First-principles data

We ran vdW-DF-cx on Ca(OH)Cl (space group P63mc) and found that its formation energy from the elements is -2.2 eV/atom.
We ran r2SCAN on Ti$_3$Co$_5$B$_2$ (space group No. 127) (non-spin-polarized) and found that its formation energy from the elements is -0.5 eV/atom.
When Cs$_4$FeSe$_2$I$_2$ (space group No. 71) is calculated with r2SCAN+rVV10, the formation energy from the elements is -1.4 eV/atom.
We ran r2SCAN on Li$_2$AgNbO$_4$ (space group No. 63) and found that its formation energy from the elements is -2.1 eV/atom.
We ran r2SCAN+rVV10 on Sr$_2$Ni$_5$O$_{12}$ (space group No. 12) and found that its formation energy from the elements is -1.5 eV/atom.
We ran PBE on RbTlF$_4$ (space group No. 141) and found that its formation energy from the elements is -2.1 eV/atom.
When BaPtIn$_2$ (space group No. 63) is calculated with PBE, the formation energy from the elements is -0.7 eV/atom.
When boron oxyfluoride (space group No. 19) is calculated with r2SCAN+rVV10, the formation energy from the elements is -2.8 eV/atom. Experiment gives B3O3F3 (phase not stated) a formation enthalpy of -2454 kJ/mol, or -2.826 eV/atom (298.15 K, solution calorimetry).
We ran r2SCAN on RbNa$_2$BO$_3$ (space group No. 59) and found that its formation energy from the elements is -2.1 eV/atom.
When sulfur dibromide (space group No. 122) is calculated with r2SCAN+D4, the formation energy from the elements is 0.1 eV/atom.
When CsCuTiSe$_3$ (space group No. 63) is calculated with r2SCAN+rVV10, the formation energy from the elements is -1.2 eV/atom.
We ran r2SCAN+rVV10 on K$_2$BaHgSb$_2$ (space group No. 26) and found that its formation energy from the elements is -0.8 eV/atom.